Computed values

F6Na2Zr (P-31m) was studied in RPA@r²SCAN (remark: doubtful: it includes the strain energy of another functional's geometry), where its E_form equals -3.54 eV per atom.
Within hybrid DFT (HSE06), Ag3Pd4Sn2 (C2/m) is found to have a density of states N(E) averaged over approximately EF ± 0.2 eV of 0.259 states/eV per atom.
Within MACE-MPA-0 (machine-learned potential), Y4AlIn3O12 (P-1) is found to have an E_form of -2.84 eV per atom.
Within r²SCAN+D3(BJ), C4H6I2N2Zn (Cmcm) (under an applied pressure of 8 GPa) is found to have a calculated lowest direct bandgap of 3.283 eV.
AlIn2P3 (C2/m) (+1.5% equibiaxial strain in (001)) was studied in DFT (LDA), where its density of states N(E) averaged over approximately EF ± 0.2 eV equals 0.326 states/eV per atom.
O2Pr2S (P-3m1) was studied in HSEsol, where its maximum spin magnetic moment on a single atom equals 1.897 μB.
Within DFT-PBEsol, NbMoAl6 (P4/mmm) (-3% uniaxial strain along [001]) is found to have a density of states N(E) averaged over approximately EF ± 0.2 eV of 0.505 states/eV per atom, an energy relative to the unstrained structure of 10.75 meV per atom and a stress along the uniaxial loading direction (positive for tension) of -7.595 GPa.
Cd6S4SeTe (Cm) was studied in DFT (LDA) (remark: doubtful: the gap is so narrow that the bands may be inverted), where its electron band mass equals 0.07 m₀.
InLaS3 (Cmc2_1) was studied in optB88-vdW (remark: doubtful: it includes the strain energy of another functional's geometry), where its E_form equals -1.50 eV per atom.
BiCsInNa (R3m) was studied in hybrid DFT (HSE06), where its E_form equals -0.29 eV per atom.
MoTa4 (I4/m) was studied in DFT (r2SCAN), where its volume equals 17.6 Å^3/atom.
Within DFT (r2SCAN), Cl4Rb2Sn (C2/m) is found to have an E_form of -1.75 eV per atom.